Calculated properties

Crystal  Space group  Case  Method  Remark  Result
Cl_O defect in a-In-Ga-O (In/Ga = 1/2)  -  -  HISS  a learned potential made the glass; not checked against measurements; some of its traps are shallow in r2SCAN, and may ionise in a larger cell  standard deviation over sites of the transition level (+1/-1) 0.25 eV
amorphous InGaZnO4  -  -  DFT (r2SCAN)  a learned potential made the glass  mean Bader charge of In 1.94 e; mean Bader charge of Ga 1.94 e; mean Bader charge of Zn 1.32 e; mean Bader charge of O -1.30 e
gaseous PH2(NCO)  -  name: (isocyanato)phosphine  ωB97M-V//ωB97X-D3(BJ)  -  P 3p share of the extra electron's orbital in the fragmented anion 72 %; N 2p share of the extra electron's orbital in the fragmented anion 13 %; O 2p share of the extra electron's orbital in the fragmented anion 6 %; root-mean-square radius of the extra electron's orbital in the fragmented anion 2.0 Å
reaction (Cp)* → CHCHCHCHCH* on Al/Rh-terminated RhAl(110)  -  -  r²SCAN+rVV10//rev-vdW-DF2  not checked against measurements  reaction energy (each species adsorbed separately) 0.92 eV
bixbyite In2O3  -  Ni replacing In, defect charge +1, at the In position coordinated by 6 oxygen atoms at 2.18 Å  DFT (r2SCAN)  -  Bader charge of O (mean over 6 atoms 1.9 Å from the defect's centre) -1.13 e; Bader charge of In (mean over 6 atoms 3.3 Å from the defect's centre) 1.93 e; Bader charge of In (mean over 3 atoms 3.8 Å from the defect's centre) 1.93 e; Bader charge of O (mean over 2 atoms 4.1 Å from the defect's centre) -1.28 e
gaseous GaCl  -  name: gallium monochloride  r²SCAN-D4//ωB97X-D3(BJ)  this method's mean absolute error is over its lab check's limit  vertical ionization energy 9.93 eV
Si  -  pair made of a substitutional Zn dopant and an O interstitial, charge -1, spin 1/2, about Cs symmetry, nucleus: Si with 4 Si at 2.36 to 2.37 Å, 3.87 Å from the atom with the most spin, mean of 2 alike  DD-PBE0 on HSE06 geometries  -  net spin on the atom (in its Voronoi cell) 0.027 electrons
OH-terminated amorphous HfO2 (6.7 OH nm⁻²)  -  reaction [C6H6N]* + MoCl5 → Cl* + [C6H6N]MoCl4 at a full inhibitor layer of aniline (bound by aniline + OH* → C6H6N* + H2O; 4.2 per nm²), 1.19 nm² surface unit cell, gas-phase pressure of 10 Pa  transition-state theory on HSE06-D3(BJ)//r²SCAN+rVV10  not checked against measurements; from a constrained structure, not a true saddle; one patch of a glass that a learned potential made; with estimated vibrations  log10 of the reverse rate constant in s⁻¹ (400 °C) -0.2; log10 of the reaction probability per collision (400 °C) -4.5
gaseous HfF2  -  name: hafnium difluoride  binary-encounter-Bethe (BEB) theory on Hartree-Fock orbitals with an ωB97M-V threshold  not checked against measurements; Hartree-Fock's electronic state may differ from DFT's; the spin-orbit correction may lower a closed shell slightly too much  peak total electron-impact ionization cross section 6.18 Å²; electron energy at the peak of the ionization cross section 82 eV
a-InGaZnO (In:Ga:Zn = 5:1:6) with one O atom replaced by Cl  -  O site with Zn nearest neighbors at 1.91, 1.93, 1.94 and 1.98 Å before doping, EC − EF = 0, energies referred to ½Cl2 and ½O2  DFT (r2SCAN)  a learned potential made the glass; not checked against measurements; one site in one model; in a larger cell the conduction band may take its electrons  formation energy (charge -1) 2.99 eV
short-circuited Rh(001)/wurtzite AlN(0001)/Rh(001) capacitor  -  8 cation planes thick, fcc Rh strained to fit the film, abrupt single-domain model, at the interface that the polarization points toward  r²SCAN+rVV10  not checked against measurements  distance from the film's outermost cations to the electrode's first plane 2.24 Å; buckling of the electrode's first plane 0.08 Å; Bader charge of the nearer half of the electrode -6.02 e/nm²; mean Bader charge of the film's outermost N -2.35 e; greatest height of the film's N beyond its outermost cations -0.60 Å
4H-SiC  P63mc  interstitial N, 4H polytype, charge +1, C1 but nearly Cs symmetry, local vibrational mode: the 2nd highest of 3, mostly of atoms other than the defect's N  DFT (r2SCAN)  may lie within the host's longitudinal optical band  isotope shift of the harmonic wavenumber (¹³C in place of ¹²C at a C 1.32 Å from the defect's N) -27.1 cm-1
BCl/Ni(111) adsorption system  -  -  rev-vdW-DF2  -  shortest bond from adsorbate B to surface Ni 1.97 Å; B-Cl bond length within the adsorbate 1.73 Å
atomic Ni adsorbed on Al/Ni-terminated NiAl(110) precovered with 7.5 AlCl per nm²  -  0.94 nm² cell  RPBE//rev-vdW-DF2  the same calculation in rev-vdW-DF2 missed its lab check on clean surfaces  formation energy (against Ni(s)) -0.57 eV; change in adsorption energy from the clean surface (positive if weaker) -1.44 eV
polar o-ZrO2 with 18.8% of the cations replaced by Yb and 4.69% of the O sites left vacant as compensation  -  fully relaxed, one Zr26Yb6O61 special quasirandom structure (SQS), single-domain, x_1 along the long axis and x_3 along P, with P referenced to fluorite  hybrid DFT (HSE06)  not checked against measurements; the polar phase is strongly distorted  piezoelectric constant d31 2.2 pm/V; piezoelectric constant d32 -3.2 pm/V; piezoelectric constant d15 2.5 pm/V; piezoelectric constant d24 7.8 pm/V
rutile GeO2  P42/mnm  vacancy of Ge next to a vacancy of O, charge -1, spin 1/2, about Cs symmetry, nucleus: O with 2 Ge at 1.90 to 1.91 Å, with the most spin  r²SCAN on HSE06 geometries  -  quadrupole coupling eQVzz/h of ¹⁷O -10.9 MHz; net spin on the atom (in its Voronoi cell) 0.776 electrons
cubic Mo  Im-3m  stretched along [111] with all other stress components relaxed to a constant 2 GPa hydrostatic tension, stress and strain in excess of their hydrostatic values  DFT (r2SCAN)  -  volume change (at 15% tensile strain) 5.4 %; volume change (at 17.5% tensile strain) 6.5 %; volume change (at 20% tensile strain) 7.5 %
Cu_Zr in free-standing monolayer 1T-ZrS2  -  -  rev-vdW-DF2  such values missed their lab check  transition level above valence band (+2/+1) -0.47 eV; transition level below conduction band (+2/+1) 1.61 eV; transition level relative to the vacuum level (+2/+1) -7.06 eV; transition level above valence band (+1/0) 0.46 eV; transition level below conduction band (+1/0) 0.68 eV; transition level relative to the vacuum level (+1/0) -6.14 eV
gas-phase reaction AlH2(NMe2) → AlH3 + MeN=CH2  -  -  r²SCAN-D4//PBE0-D3(BJ)  not checked against measurements; the saddle lies below the separated products  activation enthalpy at 298 K (one step) 143.7 kJ/mol
gas-phase dissociative ionization e⁻ + Mo(NtBu)2(OH) → Mo(NtBu)(OH)⁺ + NtBu + 2 e⁻  -  -  r²SCAN-D4//ωB97X-D3(BJ)  not checked against measurements  thermochemical threshold energy at 0 K 11.35 eV
amorphous oxide with a metal composition of In:Ga:Zn = 5:1:3  -  Zn atom (bonded to 4 O; 3.63 Å from the defect) at an O vacancy holding one H (charge +1; as H on metal; the missing O was bonded to 2 In, 1 Ga and 1 Zn; nearest metals Ga at 2.0 Å, In at 2.3 Å, In at 2.5 Å, Zn at 2.5 Å and In at 3.4 Å)  HSE06 on r²SCAN geometries  such values missed their lab check; a learned potential made the glass  quadrupole coupling C_Q of ⁶⁷Zn 27.9 MHz
Ge in place of one W atom 4.6 Å below the W(100) surface  -  -  RPBE on rescaled rev-vdW-DF2 geometries  the same calculation in rev-vdW-DF2 missed its lab check on pure metals  substitution energy (Ge taken from solid Ge, W returned to solid W) 1.55 eV
gaseous PdCl2(PMe3)  -  name: dichloro(trimethylphosphine)palladium  binary-encounter-Bethe (BEB) theory on Hartree-Fock orbitals with an ωB97M-V threshold  not checked against measurements; Hartree-Fock's electronic state may differ from DFT's  total electron-impact ionization cross section at 70 eV 22.5 Å²; total electron-impact ionization cross section at 100 eV 22.0 Å²; total electron-impact ionization cross section at 200 eV 17.6 Å²; total electron-impact ionization cross section at 500 eV 10.4 Å²; total electron-impact ionization cross section at 1000 eV 6.29 Å²
amorphous oxide with a metal composition of In:Ga:Zn = 1:3:6  -  O atom (of a hydroxyl; neighbours Zn at 1.97 Å (which has 4 O), Zn at 2.18 Å (4 O), In at 2.20 Å (6 O); H at 0.974 Å; 0.97 Å from the defect) at interstitial H (charge -1; as a hydroxyl; nearest metals Zn at 2.5 Å, Zn at 2.6 Å, In at 2.7 Å, Ga at 3.0 Å and Zn at 3.0 Å)  DFT (r2SCAN)  such values missed their lab check; a learned potential made the glass; it may ionize in a larger cell; metals trap two of the electrons, and in HSE06 such forms are almost never as stable as charge +1; includes a lasting rearrangement of the glass  quadrupole coupling C_Q of ¹⁷O -6.20 MHz; field-gradient asymmetry η 0.72
Si-substituted rutile TiO2 (1 Si_Ti per 8-f.u. cell)  -  fully strained epitaxial (110) film on MoO2, monoclinic Cm phase, ideal rutile axes, a ≤ b  PBEsol on r²SCAN+rVV10 geometries  not checked against measurements; for one orientation of the dopants  mean Born effective charge of O along a -2.57 e; mean Born effective charge of O along b -2.57 e; mean Born effective charge of O along c -3.46 e
the gas-phase ion-pair formation e⁻ + Ru(PhEt)(cod) → Ru(cod)⁻ + PhEt⁺ + e⁻  -  PhEt: ethylbenzene, cod: 1,5-cyclooctadiene  PBE0-D3(BJ)//ωB97X-D3(BJ)  not checked against measurements  thermochemical threshold energy at 0 K 10.87 eV
gaseous AlMe(NH2)2⁺  -  doublet, cation of: diamido(methyl)aluminium  ωB97X-D3(BJ)  -  lowest Hirshfeld spin population on one amido ligand 0.12; highest Hirshfeld spin population on one amido ligand 0.87
gas-phase DEA channel Zr(NH2)3 + e⁻ → Zr(NH2)2 + NH2⁻  -  -  r²SCAN-D4//ωB97X-D3(BJ)  not checked against measurements; a ground state's spin is unsure  thermochemical threshold energy at 0 K 3.87 eV
isolated neutral Xe–Ba atom pair  -  most stable electronic state found  scalar-relativistic r²SCAN  -  energy of the next electron configuration found above the lowest (1.3 Å apart) 0.10 eV; energy of the next electron configuration found above the lowest (1.4 Å apart) 0.28 eV; energy of the next electron configuration found above the lowest (1.5 Å apart) 0.61 eV; energy of the next electron configuration found above the lowest (1.6 Å apart) 0.66 eV; energy of the next electron configuration found above the lowest (1.8 Å apart) 0.09 eV; energy of the next electron configuration found above the lowest (2 Å apart) 0.39 eV
amorphous TiO2 with 4.1 OH per nm²  -  reaction O-[C3H9Si]* + MoCl5 → O-MoCl4* + [C3H9Si]Cl at a full inhibitor layer of (dimethylamino)trimethylsilane (bound by SiMe3(NMe2) + H* → SiC3H9* + C2H7N; 3.4 per nm²), 1.46 nm² cell, gas at 10 Pa  transition-state theory on rev-vdW-DF2//r²SCAN+rVV10  not checked against measurements; a surface atom is drawn up, over an unknown barrier; an unconfirmed saddle; one patch of a glass that a learned potential made; other bonds change too; with estimated vibrations  Arrhenius activation energy of the reaction from the adsorbed state (400 °C) 0.92 eV; log10 of the rate constant of the reaction from the adsorbed state in s⁻¹ (400 °C) 4.6; log10 of the reverse rate constant in s⁻¹ (400 °C) 8.4; log10 of the reaction probability per collision (400 °C) -9.3
an isolated pair of neutral P and Hf atoms  -  lowest electronic state found, the interaction energy over the bare nuclei's repulsion  scalar-relativistic r²SCAN  not checked against measurements; lacks spin-orbit coupling, which matters here  screening function (0.9 Å apart) 0.0110; screening function (1 Å apart) 0.00769; screening function (1.1 Å apart) 0.00533; screening function (1.2 Å apart) 0.00371; screening function (1.3 Å apart) 0.00258; screening function (1.4 Å apart) 0.00172
non-polar orthorhombic (Pbcn) Hf0.5Zr0.5O2 with Te on 12.5% of the cation sites  -  stress-free, one quasi-random Hf14Zr14Te4O64 cell  DFT (PBEsol)  not checked against measurements  shortest edge of the pseudocubic cell 5.034 Å; middle edge of the pseudocubic cell 5.197 Å; longest edge of the pseudocubic cell 5.599 Å